Simulation summary

When Cu on Zn's site next to Li on Zn's site in wurtzite ZnO [P63mc] (charge 0, spin 1, about Cs symmetry, nucleus: Zn with 4 O at 1.96 to 1.97 Å, 3.21 Å from the atom with the most spin, mean of 2 alike) is calculated with DFT-HSE06 (remark: the isotropic part lacks core polarization), the principal ⁶⁷Zn hyperfine value (smallest in size) is -3.65 MHz, the principal ⁶⁷Zn hyperfine value (middle in size) is -4.44 MHz and the principal ⁶⁷Zn hyperfine value (largest in size) is -5.35 MHz.